Crystal  System  Theory  Remark  Result
gaseous Ta(SiMe3)Cl4  name: tetrachloro(trimethylsilyl)tantalum  ωB97M-V//ωB97X-D3(BJ)  -  Ta 5d share of the extra electron's orbital in the relaxed anion 75 %; Cl 3p share of the extra electron's orbital in the relaxed anion 18 %; share of the extra electron's orbital in the relaxed anion that lies outside the free atoms' occupied shells 6 %; root-mean-square radius of the extra electron's orbital in the relaxed anion 1.7 Å
reaction PtCl2(CO)2(g) + 2/3 Si3H8(g) → PtSi(s) + SiCl2(g) + 2 CO(g) + 8/3 H2(g)  -  rev-vdW-DF2  this method missed its lab check, putting depositions too far uphill  electronic reaction energy -0.68 eV; reaction free energy with each gas at 1 bar (200 °C) -3.25 eV; reaction free energy with each gas at 1 bar (300 °C) -3.74 eV; reaction free energy with each gas at 1 bar (400 °C) -4.22 eV